Computed values

| Formula | Symmetry | Method | Result |
|---|---|---|---|
| α-ThSi2-type lanthanum digermanide | - | r²SCAN | La 5d PDOS per atom integrated over occupied states 2.1; DOS-weighted average of E − E$_{F}$ over occupied La 5d states -2.51 eV; La 4f PDOS per atom integrated over occupied states 0.2; DOS-weighted average of E − E$_{F}$ over occupied La 4f states -1.61 eV; Ge 4s PDOS per atom integrated over occupied states 1.4; DOS-weighted average of E − E$_{F}$ over occupied Ge 4s states -8.65 eV |
| Sc2MnGe2 | P4/mbm | r²SCAN | Ge 4p PDOS per atom integrated over occupied states 3.3; DOS-weighted average of E − E$_{F}$ over occupied Ge 4p states -3.05 eV |
| monoclinic C$_{6}$H$_{16}$In$_{2}$N$_{2}$Se$_{5}$ | C2/c, No. 15 | r²SCAN+rVV10 | N 2p PDOS per atom integrated over occupied states 3.9; normalized first moment of the occupied N 2p projected density of states about the VBM -8.66 eV; H 1s PDOS per atom integrated over occupied states 0.6; normalized first moment of the occupied H 1s projected density of states about the VBM -6.47 eV; In 5s PDOS per atom integrated over occupied states 1.0; normalized first moment of the occupied In 5s projected density of states about the VBM -5.45 eV |
| orthorhombic V$_{12}$Ga$_{3}$Al | Pmmm, No. 47 | r²SCAN | V 3d PDOS per atom integrated over occupied states 4.0; DOS-weighted average of E − E$_{F}$ over occupied V 3d states -1.56 eV; Ga 4s PDOS per atom integrated over occupied states 1.2; DOS-weighted average of E − E$_{F}$ over occupied Ga 4s states -7.32 eV; Ga 4p PDOS per atom integrated over occupied states 2.8; DOS-weighted average of E − E$_{F}$ over occupied Ga 4p states -2.89 eV |
| TiPtZnAl | F-43m | r²SCAN | Al 3p PDOS per atom integrated over occupied states 2.9; DOS-weighted average of E − E$_{F}$ over occupied Al 3p states -4.37 eV |
| triclinic Pb$_{2}$VO$_{2}$F$_{5}$ | P-1, No. 2 | r²SCAN | Pb 6s PDOS per atom integrated over occupied states 1.9; normalized first moment of the occupied Pb 6s projected density of states about the VBM -4.69 eV; Pb 6p PDOS per atom integrated over occupied states 0.7; normalized first moment of the occupied Pb 6p projected density of states about the VBM -3.62 eV; V 3d PDOS per atom integrated over occupied states 2.8; normalized first moment of the occupied V 3d projected density of states about the VBM -3.59 eV |
| Sr2Pt3Al4Si | P-4m2 | r²SCAN | Pt 5d PDOS per atom integrated over occupied states 9.2; DOS-weighted average of E − E$_{F}$ over occupied Pt 5d states -3.75 eV; Al 3p PDOS per atom integrated over occupied states 2.2; DOS-weighted average of E − E$_{F}$ over occupied Al 3p states -3.40 eV; Si 3p PDOS per atom integrated over occupied states 3.1; DOS-weighted average of E − E$_{F}$ over occupied Si 3p states -3.55 eV |
| rhombohedral Y$_{8}$GeSe$_{3}$S$_{4}$ | R-3m, No. 166 | r²SCAN | Y 4d PDOS per atom integrated over occupied states 2.1; Ge 4s PDOS per atom integrated over occupied states 1.3; DOS-weighted average of E − E$_{F}$ over occupied Ge 4s states -8.84 eV; Ge 4p PDOS per atom integrated over occupied states 3.3; DOS-weighted average of E − E$_{F}$ over occupied Ge 4p states -2.25 eV; Se 4p PDOS per atom integrated over occupied states 4.6 |
| monoclinic C$_{6}$H$_{12}$N$_{6}$O$_{8}$Pt | P2$_{1}$/c, No. 14 | r²SCAN+rVV10 | Pt 5d PDOS per atom integrated over occupied states 8.4; normalized first moment of the occupied Pt 5d projected density of states about the VBM -2.27 eV; C 2p PDOS per atom integrated over occupied states 1.6; normalized first moment of the occupied C 2p projected density of states about the VBM -7.49 eV; O 2p PDOS per atom integrated over occupied states 4.6; normalized first moment of the occupied O 2p projected density of states about the VBM -5.31 eV |
| orthorhombic K$_{3}$LuSi$_{3}$O$_{9}$ | Pmn2$_{1}$, No. 31 | r²SCAN | Si 3p PDOS per atom integrated over occupied states 0.9; normalized first moment of the occupied Si 3p projected density of states about the VBM -3.94 eV; O 2p PDOS per atom integrated over occupied states 5.2; normalized first moment of the occupied O 2p projected density of states about the VBM -2.19 eV |
| C46H26Cl6 | P-1 | r²SCAN+rVV10 | C 2p PDOS per atom integrated over occupied states 3.0; H 1s PDOS per atom integrated over occupied states 0.7; normalized first moment of the occupied H 1s projected density of states about the VBM -6.95 eV; Cl 3p PDOS per atom integrated over occupied states 5.1; normalized first moment of the occupied Cl 3p projected density of states about the VBM -4.72 eV |
| cubic TiAl$_{12}$ | Im-3, No. 204 | r²SCAN | Ti 3d PDOS per atom integrated over occupied states 3.2; DOS-weighted average of E − E$_{F}$ over occupied Ti 3d states -1.62 eV; Al 3p PDOS per atom integrated over occupied states 2.1; DOS-weighted average of E − E$_{F}$ over occupied Al 3p states -3.81 eV |
| triclinic C$_{10}$H$_{20}$MnO$_{12}$ | P-1, No. 2 | r²SCAN+U+rVV10 | O 2p PDOS per atom integrated over occupied states 4.8; normalized first moment of the occupied O 2p projected density of states about the VBM -4.96 eV |
| EuCu3Mn4O12 | Im-3 | r²SCAN+U | Mn 3d PDOS per atom integrated over occupied states 4.8; DOS-weighted average of E − E$_{F}$ over occupied Mn 3d states -5.00 eV; O 2p PDOS per atom integrated over occupied states 5.0; DOS-weighted average of E − E$_{F}$ over occupied O 2p states -4.13 eV |
| orthorhombic Au$_{3}$SiBi | Imma, No. 74 | r²SCAN | Bi 6p PDOS per atom integrated over occupied states 3.0; DOS-weighted average of E − E$_{F}$ over occupied Bi 6p states -3.33 eV |
| triclinic C$_{17}$H$_{13}$BrN$_{4}$O$_{2}$S | P-1, No. 2 | r²SCAN+rVV10 | C 2p PDOS per atom integrated over occupied states 2.7; normalized first moment of the occupied C 2p projected density of states about the VBM -5.08 eV; H 1s PDOS per atom integrated over occupied states 0.7; normalized first moment of the occupied H 1s projected density of states about the VBM -6.17 eV; O 2p PDOS per atom integrated over occupied states 4.7; normalized first moment of the occupied O 2p projected density of states about the VBM -3.56 eV |